c-Si, vanadium on a lattice site, charge -1, spin 1, about Td symmetry, nucleus: V with 4 Si at 2.44 to 2.45 Å, part of the defect and with the most spin
functional: r2SCAN on HSE06 geometries
remark: not checked against measurements
eQV_zz/h (⁵¹V): 0.00 MHz

wurtzite ZnO (space group P63mc), vanadium (V, which isn't a vacancy) on Zn's site, charge +2, spin 1/2, about Cs symmetry, nucleus: V with 4 O at 1.80 to 1.82 Å, part of the defect and with the most spin
functional: r2SCAN on HSE06 geometries
remark: not checked against measurements
eQV_zz/h (⁵¹V): -7.82 MHz

alpha-quartz SiO2 (space group P3221), vanadium (V, which isn't a vacancy) on Si's site, charge -1, spin 1, about C2 symmetry, nucleus: V with 4 O at 1.86 Å, part of the defect and with the most spin
functional: HSE06
remark: not checked against measurements
eQV_zz/h (⁵¹V): -0.43 MHz
EFG asymmetry parameter η: 0.31